- Si3N4 on (001) silicon, N atom (bonded to 3 Si at 1.76 to 1.82 Å; 3.6 Å from the defect's centre; 0.3 Å into the amorphous Si3N4 from the interface) at an N vacancy with added H (charge 0; 0.3 Å into the amorphous Si3N4 from the interface) in a stack: HSE06 (remark: one small model of the interface; atoms move off their sites) ground-state IAO charge of N -1.00 e